HSE06 hybrid DFT predicts that monoclinic Lu2UTiO8 (No. 5) has an energy of formation of -3.4 eV per atom.
r2SCAN meta-GGA predicts that triclinic Mg5Sb4O15(013) (No. 1) has a surface energy of 1.5 J/m².
r2SCAN meta-GGA predicts that zircon-type ScVO4 (I41/amd) has a density of 3.78 g/cm³, an energy above competing phases of -55 meV/atom and a cohesive energy of 6.47 eV/atom. Experimentally, it has a density of 3600 kg/m³.
r²SCAN+rVV10, against HSE06's band edges gives interstitial H in W3MoSe2S6 (P63/mmc) a defect's donor level, below the conduction-band bottom of 0.54 eV, a defect's acceptor level, above the valence-band top of 1.19 eV, a defect's deepest level, from the nearer band edge of 0.54 eV and a formation energy of interstitial H⁺ at the valence-band top of 1.26 eV.
r2SCAN meta-GGA predicts that orthorhombic Hf2ZrO6(131) (No. 29) has a surface energy of 1.4 J/m².
r²SCAN+rVV10 predicts that the (010) surface of Zn2PtO4 (Cm) has a surface energy of 2.1 J/m².
DFT (PBEsol) gives orthorhombic Sc6Ta5Re3N16(302) (No. 38) a surface energy of 2.6 J/m².
DD-r²SCANH with spin-orbit coupling predicts that rhombohedral Tl2CdO2 (No. 166) has an excess of the least direct gap over the band gap by DD-r2SCANH of 0.86 eV.
r²SCAN+rVV10 predicts that monoclinic CdZn3Sn4N8 (No. 5) has a net moment of 0.0 μB per atom.
HSE06+D3 gives monoclinic TlGaO2(OH)2 (No. 11) a volume of 10 Å³ per atom.
r²SCAN+rVV10 predicts that RbGa5 (Pmn21) has a density of 5.04 g/cm³, a cohesive energy of 2.69 eV/atom and a states at Fermi level of 0.261 per eV per atom.
r2SCAN meta-GGA gives tetragonal KLiMn2As2 (No. 129) a largest atomic moment of 4.06 μB, a magnetisation of 0.00 T and a lead of parallel spins over the best other order of -395 meV per magnetic atom.